{"compound": "bare Cu(100)", "system": "ordered monolayer of the phosphonic acid C11H25O3P (R-PO(OH)2 → RPO3H* + ½ H2, R = undecyl), 3.94 molecules per nm², 1 per cell", "method": "rev-vdW-DF2", "no. of gauche bonds in tails [per cell]": 0, "mean number of surface anchoring bonds [per molecule]": 3, "bond length ⟨r(O_mol–Cu_surf)⟩ [angstrom]": 2.12}